LaBiI6, neutral lanthanum-on-bismuth antisite defect in a sheet, 32-atom cell / HSE06 hybrid DFT / electron affinity: 3.4 eV